DFT results

| compound | case | theory | remark | lattice constant a [Å] | lattice constant c [Å] |
|---|---|---|---|---|---|
| h-BN-like ZnS with 8.33% Mg substitution on the cation sublattice, layers constrained to be planar | stress-free, one quasi-random Zn44Mg4S48 cell | PBEsol | not checked against measurements | 3.970 | 5.664 |